Crystal	Symmetry	Case	Theory	Remark	D(E) averaged from about 0.2 eV below to about 0.2 eV above EF [states/eV per atom]
cubic SnNb3	-	-	AM05	-	1.495
hexagonal NbS	P63/mmc	B4-type starting model	rSCAN	doubtful	1.070